Calculated properties

r²SCAN on HSE06 geometries run on c-BN, B_N center, charge 0, spin 1, about Cs symmetry, nucleus: B with 4 N at 1.56 to 1.57 Å, 3.97 Å from the atom with the most spin, mean of 4 alike (remark: the ground state is unsure) finished: CQ(¹¹B) = 0.14 MHz, spin density integrated over the atom's Voronoi cell = 0.014 electrons